Task: estimate the GGA-PBE result for the (110) facet of 3C-silicon carbide (space group #216) (slab thickness 15.4 Å, H-passivated) (remark: doubtful: it includes the strain energy of another functional's geometry).
Answer: surface formation energy with respect to the bulk and H<sub>2</sub> molecules -0.064 J/m²